Computed values

Cu6AmO8Cl [Fm-3m]
functional: r2SCAN+U
magnitude of the Am spin magnetic moment with spin-orbit coupling: 4.32 μ_B
net spin magnetic moment including spin–orbit interaction: 3.85 μB per formula unit

Cs2VW3O12 [R-3m, #166]
functional: r2SCAN+U
magnitude of the V spin magnetic moment with spin-orbit coupling: 0.77 μ_B
net spin magnetic moment including spin–orbit interaction: 1.00 μB per formula unit

Rb2PbU3S8 [R3m, #160]
functional: r2SCAN+rVV10
magnitude of the U spin magnetic moment with spin-orbit coupling: 1.76 μ_B
net spin magnetic moment including spin–orbit interaction: 5.65 μB per formula unit

Na2Ca3PuO6 [C2/m, #12]
functional: DFT-r2SCAN
magnitude of the Pu spin magnetic moment with spin-orbit coupling: 3.39 μ_B

La8Bi3Sb3 [C2, #5]
functional: r2SCAN+rVV10
magnitude of the La spin magnetic moment with spin-orbit coupling: 0.18 μ_B
net spin magnetic moment including spin–orbit interaction: 3.52 μB per formula unit

NiMnIO6 [C2/c, #15]
functional: r2SCAN+U
magnitude of the Ni spin magnetic moment with spin-orbit coupling: 1.62 μ_B
magnitude of the Mn spin magnetic moment with spin-orbit coupling: 3.65 μ_B
net spin magnetic moment including spin–orbit interaction: 6.00 μB per formula unit

Rb2Pu3ZrO12 [Cm, #8]
functional: DFT-r2SCAN
magnitude of the Pu spin magnetic moment with spin-orbit coupling: 1.84 μ_B
net spin magnetic moment including spin–orbit interaction: 5.64 μB per formula unit

Na2PaHfTe4 [P2/m]
functional: r2SCAN+rVV10
magnitude of the Pa spin magnetic moment with spin-orbit coupling: 1.22 μ_B
magnitude of the Hf spin magnetic moment with spin-orbit coupling: 0.36 μ_B
net spin magnetic moment including spin–orbit interaction: 2.28 μB per formula unit